Calculated properties

## InFeF3 [Pm-3m], Rh substituting for Fe, 1 in 7
r2SCAN results
spin polarisation near the Fermi level: -99.99 %
net spin moment of the cell: 27 μB
largest spin moment on one atom: 3.673 μB